CsCl-type ZnMn, (001)-plane biaxial strain: -0.8% by MACE-MPA-0 (machine-learned potential) => Γ-point frequency of the computational cell's topmost phonon branch 224.1 cm-1, energy relative to the unstrained structure -0.016 meV atom⁻¹, mean biaxial stress (tension positive) 0.060 GPa
PbO, sheet, on the lattice of SnO by PBE => Γ-point frequency of the computational cell's topmost phonon branch 499.4 cm-1
Zr₂N₂O [I4/mmm, no. 139] by PBE => Γ-point frequency of the computational cell's topmost phonon branch 800.6 cm-1
MgO [P4/mmm] by vdW-DF2 => Γ-point frequency of the computational cell's topmost phonon branch 620.5 cm-1
HgSi₄ [Fmmm, no. 69] by PET-OMAD-S (machine-learned potential) => Γ-point frequency of the computational cell's topmost phonon branch 419.6 cm-1
Sr2RuSnO6 [P4/mbm] by SevenNet-0 (machine-learned potential) => Γ-point frequency of the computational cell's topmost phonon branch 712.1 cm-1, energy per atom referenced to the I4/m atomic arrangement -36.65 meV atom⁻¹
NbS₂, sheet by PET-OMat-S (machine-learned potential) => Γ-point frequency of the computational cell's topmost phonon branch 380.9 cm-1
PbAg₂GeS₄ [Aem2, no. 39] by PET-MAD-S 1.6 (machine-learned potential) => Γ-point frequency of the computational cell's topmost phonon branch 395.6 cm-1, energy per atom referenced to the I4̄ atomic arrangement 58.25 meV atom⁻¹